Computed values

monoclinic ordered CuIn0.5Ga0.5O2 (C2/m), -1% uniaxial strain along [001] | r²SCAN | elastic strain energy: 0.705 meV atom⁻¹ | applied uniaxial stress (σ > 0 for tension): -1.840 GPa
hexagonal CrSi2 (P6422), -0.75% biaxial strain in the (0001) plane | PBE | elastic strain energy: 1.970 meV atom⁻¹ | mean biaxial stress (tension positive): -3.242 GPa